Rb<sub>2</sub>I<sub>2</sub>Br<sub>3</sub>Cl (space group R3m); r²SCAN; D<sub>calc</sub>: 3.905 g cm⁻³; mean NN distance: 2.911 Å; lattice parameter a: 6.350 Å; lattice constant c: 25.57 Å; average distance between each Br atom and its closest neighbour: 2.707 Å; average distance between each Cl atom and its closest neighbour: 2.585 Å
Mg6Pd2Ga (space group P-3m1); TM; mean density of states in a window of roughly ±0.2 eV centred on E<sub>F</sub>: 0.286 states/eV per atom
Ag-Cu compound Ag<sub>5</sub>Cu (space group Pmmm); PET-MAD-S 1.6 (machine-learned potential); lowest zone-center optical phonon frequency (negative if imaginary): 49.53 cm⁻¹
InGa<sub>3</sub>Al<sub>2</sub>P<sub>6</sub> (indium gallium aluminum phosphide) (space group Cm); GGA-PBEsol; calculated minimum direct band gap: 1.502 eV